DFT results

O-deficient site (V_O) with added N close to the a-Al₂O₃/a-SiO₂ interface, in the amorphous Al₂O₃, 0.6 Å away from interface 1 by HSE06 (remark: one site in one model; includes a wider rearrangement of the stack; this method missed its lab check) → transition level above valence band of amorphous Al2O3 (0/-1) 3.23 eV